DFT results

InGaZnO₄ (amorphous, low density, 5.24 g/cm³), H atom (neighbours In at 1.76 Å (which has 5 O); nearest O at 2.57 and 2.78 Å) at an O vacancy holding two H (charge 0; as two H on metals; the missing O was bonded to 2 Ga and 1 Zn; nearest metals Ga at 1.7 Å, Ga at 1.9 Å, Zn at 3.4 Å, In at 3.9 Å and Ga at 4.1 Å)
functional: HSE06 on r2SCAN geometries
remark: such values missed their lab check, which had only other elements; a learned potential made the glass
quadrupole coupling C_Q of ²H: 0.058 MHz
field-gradient asymmetry η: 0.07

non-crystalline In–Ga–Zn oxide with [In]:[Ga]:[Zn] = 1:1:2, H atom (neighbours Zn at 1.81 Å (which has 3 O), In at 1.82 Å (4 O); nearest O at 2.46 and 2.70 Å) at an O vacancy holding one H (charge +1; as H on metal; the missing O was bonded to 3 In and 1 Zn; nearest metals Zn at 1.9 Å, In at 2.2 Å, In at 2.3 Å, In at 2.7 Å and Zn at 3.6 Å)
functional: LAK on r2SCAN geometries
remark: such values missed their lab check, which had only other elements; a learned potential made the glass; includes a lasting rearrangement of the glass; the sign means little, as η is near 1
quadrupole coupling C_Q of ²H: 0.039 MHz
field-gradient asymmetry η: 0.91

In₂O₃ in the amorphous phase, H atom (of a hydroxyl; nearest O at 0.995 and 1.71 Å; its O has In at 2.17 Å (which has 6 O), In at 2.35 Å (6 O)) at interstitial H (charge +1; as a hydroxyl; nearest metals In at 2.4 Å, In at 2.4 Å, In at 2.8 Å, In at 2.9 Å and In at 3.3 Å)
functional: HSE06 on r2SCAN geometries
remark: such values missed their lab check, which had only other elements; a learned potential made the glass
quadrupole coupling C_Q of ²H: 0.206 MHz
field-gradient asymmetry η: 0.09

amorphous indium-gallium oxide (3:1 In:Ga), H atom (neighbours In at 1.96 Å (which has 5 O), In at 2.05 Å (5 O), In at 2.25 Å (5 O); nearest O at 2.69 and 2.73 Å) at an O vacancy holding one H (charge +1; as H on metal; the missing O was bonded to 3 In and 1 Ga; nearest metals In at 2.0 Å, In at 2.2 Å, In at 2.3 Å, Ga at 2.9 Å and In at 3.7 Å)
functional: LAK on r2SCAN geometries
remark: such values missed their lab check, which had only other elements; a learned potential made the glass
quadrupole coupling C_Q of ²H: -0.032 MHz
field-gradient asymmetry η: 0.79

amorphous In-Ga-Zn oxide (In:Ga:Zn = 10:1:1), H atom (of a hydroxyl; nearest O at 0.985 and 1.95 Å; its O has Zn at 2.08 Å (which has 4 O), In at 2.18 Å (5 O), In at 2.35 Å (6 O)) at interstitial H (charge +1; as a hydroxyl; nearest metals In at 2.5 Å, In at 2.7 Å, Zn at 2.7 Å, In at 2.9 Å and In at 3.1 Å)
functional: HSE06 on r2SCAN geometries
remark: such values missed their lab check, which had only other elements; a learned potential made the glass
quadrupole coupling C_Q of ²H: 0.241 MHz
field-gradient asymmetry η: 0.04

non-crystalline In–Ga–Zn oxide with [In]:[Ga]:[Zn] = 2:3:1, H atom (neighbours Ga at 1.78 Å (which has 5 O), In at 1.99 Å (5 O); nearest O at 2.46 and 2.48 Å) at interstitial H (charge -1; as H on metal; nearest metals Ga at 1.8 Å, In at 2.0 Å, Ga at 2.8 Å, Ga at 3.0 Å and Ga at 3.2 Å)
functional: r2SCAN
remark: such values missed their lab check, which had only other elements; a learned potential made the glass; usually not the lowest form at this charge
quadrupole coupling C_Q of ²H: 0.031 MHz
field-gradient asymmetry η: 0.70

amorphous indium-zinc oxide (1:2 In:Zn), H atom (neighbours Zn at 1.55 Å (which has 3 O), In at 2.20 Å (5 O); nearest O at 2.35 and 2.44 Å) at interstitial H (charge -1; as H on metal; nearest metals Zn at 1.5 Å, In at 2.2 Å, Zn at 2.5 Å, In at 2.6 Å and Zn at 2.8 Å)
functional: LAK on r2SCAN geometries
remark: such values missed their lab check, which had only other elements; a learned potential made the glass; usually not the lowest form at this charge; includes a lasting rearrangement of the glass
quadrupole coupling C_Q of ²H: 0.082 MHz
field-gradient asymmetry η: 0.12

non-crystalline In–Ga–Zn oxide with [In]:[Ga]:[Zn] = 2:1:2, H atom (neighbours In at 1.92 Å (which has 5 O), In at 2.01 Å (5 O); nearest O at 2.63 and 2.76 Å) at an O vacancy holding two H (charge +2; as one H on metal and a hydroxyl; the missing O was bonded to 2 In and 2 Zn; nearest metals In at 2.2 Å, In at 2.6 Å, Zn at 2.7 Å, Zn at 3.0 Å and In at 3.8 Å)
functional: LAK on r2SCAN geometries
remark: such values missed their lab check, which had only other elements; a learned potential made the glass; the structure isn't a minimum in HSE06; the sign means little, as η is near 1
quadrupole coupling C_Q of ²H: 0.031 MHz
field-gradient asymmetry η: 0.98

amorphous Ga2O3, H atom (of a hydroxyl; nearest O at 1.001 and 1.58 Å; its O has Ga at 1.97 Å (which has 5 O), Ga at 2.14 Å (5 O), Ga at 2.16 Å (4 O)) at interstitial H (charge -1; as a hydroxyl; nearest metals Ga at 2.6 Å, Ga at 2.6 Å, Ga at 2.8 Å, Ga at 2.8 Å and Ga at 2.9 Å)
functional: LAK on r2SCAN geometries
remark: such values missed their lab check, which had only other elements; a learned potential made the glass; metals trap two of the electrons, and in HSE06 such forms are almost never as stable as charge +1
quadrupole coupling C_Q of ²H: 0.183 MHz
field-gradient asymmetry η: 0.07

amorphous In-Ga-Zn oxide (In:Ga:Zn = 5:1:6), H atom (neighbours Zn at 1.82 Å (which has 4 O), Zn at 1.83 Å (3 O), In at 2.23 Å (5 O); nearest O at 2.44 and 2.50 Å; H at 2.23 Å) at an O vacancy holding two H (charge 0; as two H on metals; the missing O was bonded to 1 In and 3 Zn; nearest metals Zn at 1.9 Å, Zn at 1.9 Å, In at 2.1 Å, Zn at 2.2 Å and In at 3.6 Å)
functional: r2SCAN
remark: such values missed their lab check, which had only other elements; a learned potential made the glass
quadrupole coupling C_Q of ²H: 0.037 MHz
field-gradient asymmetry η: 0.77

amorphous In-Ga-Zn oxide (In:Ga:Zn = 3:1:2), H atom (of a hydroxyl; nearest O at 0.975 and 2.16 Å; its O has Zn at 1.94 Å (which has 4 O), Zn at 2.11 Å (4 O), In at 2.30 Å (6 O)) at interstitial H (charge +1; as a hydroxyl; nearest metals Zn at 2.3 Å, Zn at 2.5 Å, Zn at 2.5 Å, In at 2.6 Å and In at 2.7 Å)
functional: LAK on r2SCAN geometries
remark: such values missed their lab check, which had only other elements; a learned potential made the glass
quadrupole coupling C_Q of ²H: 0.265 MHz
field-gradient asymmetry η: 0.01

amorphous indium-zinc oxide (1:1 In:Zn), H atom (neighbours In at 1.80 Å (which has 4 O); nearest O at 2.47 and 2.69 Å) at interstitial H (charge -1; as H on metal; nearest metals In at 1.8 Å, Zn at 2.3 Å, Zn at 2.7 Å, Zn at 2.9 Å and Zn at 3.0 Å)
functional: HSE06 on r2SCAN geometries
remark: such values missed their lab check, which had only other elements; a learned potential made the glass; usually not the lowest form at this charge; includes a lasting rearrangement of the glass
quadrupole coupling C_Q of ²H: 0.051 MHz
field-gradient asymmetry η: 0.02

non-crystalline In–Ga–Zn oxide with [In]:[Ga]:[Zn] = 4:2:3, H atom (of a hydroxyl; nearest O at 0.971 and 2.50 Å; its O has Zn at 1.94 Å (which has 4 O), In at 2.15 Å (5 O)) at an O vacancy holding two H (charge +2; as one H on metal and a hydroxyl; the missing O was bonded to 1 In, 1 Ga and 2 Zn; nearest metals Ga at 1.8 Å, Zn at 2.1 Å, In at 2.5 Å, Zn at 2.9 Å and Zn at 3.5 Å)
functional: HSE06 on r2SCAN geometries
remark: such values missed their lab check, which had only other elements; a learned potential made the glass
quadrupole coupling C_Q of ²H: 0.292 MHz
field-gradient asymmetry η: 0.04

amorphous indium-gallium oxide (1:1 In:Ga), H atom (neighbours In at 1.77 Å (which has 4 O); nearest O at 2.58 and 2.85 Å) at interstitial H (charge -1; as H on metal; nearest metals In at 1.8 Å, Ga at 2.7 Å, In at 2.8 Å, Ga at 2.9 Å and Ga at 3.1 Å)
functional: r2SCAN
remark: such values missed their lab check, which had only other elements; a learned potential made the glass; usually not the lowest form at this charge
quadrupole coupling C_Q of ²H: 0.052 MHz
field-gradient asymmetry η: 0.04

non-crystalline In–Ga–Zn oxide with [In]:[Ga]:[Zn] = 5:1:3, H atom (of a hydroxyl; nearest O at 0.992 and 1.65 Å; its O has In at 2.13 Å (which has 6 O), In at 2.15 Å (4 O), In at 2.31 Å (5 O)) at interstitial H (charge -1; as a hydroxyl; nearest metals Ga at 2.4 Å, In at 2.4 Å, In at 2.7 Å, Ga at 2.9 Å and In at 2.9 Å)
functional: LAK on r2SCAN geometries
remark: such values missed their lab check, which had only other elements; a learned potential made the glass; the structure isn't a minimum in HSE06; metals trap two of the electrons, and in HSE06 such forms are almost never as stable as charge +1; includes a lasting rearrangement of the glass
quadrupole coupling C_Q of ²H: 0.206 MHz
field-gradient asymmetry η: 0.10

non-crystalline In–Ga–Zn oxide with [In]:[Ga]:[Zn] = 1:3:2, H atom (neighbours Ga at 1.60 Å (which has 3 O); nearest O at 2.59 and 2.65 Å) at an O vacancy holding one H (charge +1; as H on metal; the missing O was bonded to 1 In and 3 Ga; nearest metals Ga at 1.6 Å, Ga at 2.3 Å, In at 2.4 Å, Ga at 2.5 Å and Ga at 3.1 Å)
functional: r2SCAN
remark: such values missed their lab check, which had only other elements; a learned potential made the glass
quadrupole coupling C_Q of ²H: 0.069 MHz
field-gradient asymmetry η: 0.02